Simulation summary

Crystal & Case & Method & Remark & Decadic logarithm of the rate coefficient in s⁻¹ for reaction out of the adsorbed state at 250 °C \\
\hline
amorphous WO₃, OH coverage 4.1 nm⁻² (native WOx model) & reaction RuCpEt(CO)2 → Ru(C5H5)Et(CO)* + CO (RuCpEt(CO)2 = dicarbonyl(cyclopentadienyl)(ethyl)ruthenium), at a gas pressure of 10 Pa, in a 1.46 nm² simulation cell & transition-state theory on rev-vdW-DF2//r2SCAN+rVV10 & this method missed its lab check on sticking probabilities; may be too low, as electrons probably enter the slab's coarsely sampled conduction band; one patch of a glass that a learned potential made; with estimated vibrations & -4.6 \\